First-principles data

1. BaBi2O6 (space group No. 162): HSE06, on the structure from r2SCANh, of the electrons alone, at long wavelengths refractive index n (HSE06) 1.924, HSE06-calculated refractive-index anisotropy Δn 0.262
2. scheelite-type NaReO4: HSE06, on the structure from r2SCAN+rVV10, of the electrons alone, at long wavelengths refractive index n (HSE06) 1.717, HSE06-calculated refractive-index anisotropy Δn 0.068
3. CuAlGeSe4 (space group No. 82): HSE06, on the structure from r2SCANh, of the electrons alone, at long wavelengths refractive index n (HSE06) 2.661, HSE06-calculated refractive-index anisotropy Δn 0.017
4. Sr2B2O5 (space group No. 14): HSE06, on the structure from r2SCANh, of the electrons alone, at long wavelengths refractive index n (HSE06) 1.627, HSE06-calculated refractive-index anisotropy Δn 0.090
5. pyrochlore Lu2Pt2O7: HSE06, on the structure from r2SCANh, of the electrons alone, at long wavelengths refractive index n (HSE06) 2.380, HSE06-calculated refractive-index anisotropy Δn 0.000
6. α-Cu(IO3)2: HSE06, on the structure from r2SCAN+U, of the electrons alone, at long wavelengths refractive index n (HSE06) 1.974, HSE06-calculated refractive-index anisotropy Δn 0.197 [measured: refractive index 1.94 (α, single crystal, at 589 nm, middle principal value)]
7. CaPdF4 (space group No. 140): HSE06, on the structure from r2SCAN+rVV10, of the electrons alone, at long wavelengths refractive index n (HSE06) 1.599, HSE06-calculated refractive-index anisotropy Δn 0.059
8. SrTa2O6 (space group No. 62): HSE06, on the structure from r2SCANh, of the electrons alone, at long wavelengths refractive index n (HSE06) 2.046, HSE06-calculated refractive-index anisotropy Δn 0.158
9. FeGeO3 clinopyroxene (space group C2/c): HSE06, on the structure from r2SCAN+U, of the electrons alone, at long wavelengths refractive index n (HSE06) 1.910, HSE06-calculated refractive-index anisotropy Δn 0.053
10. NaGaTeO5 (space group No. 15): HSE06, on the structure from r2SCANh, of the electrons alone, at long wavelengths refractive index n (HSE06) 1.780, HSE06-calculated refractive-index anisotropy Δn 0.050
11. La3Sc2Ga3O12 (space group No. 230): HSE06, on the structure from r2SCAN, of the electrons alone, at long wavelengths refractive index n (HSE06) 1.942, HSE06-calculated refractive-index anisotropy Δn 0.000
12. Sc2MoO6 (space group No. 136): HSE06, on the structure from r2SCANh, of the electrons alone, at long wavelengths refractive index n (HSE06) 2.247, HSE06-calculated refractive-index anisotropy Δn 0.090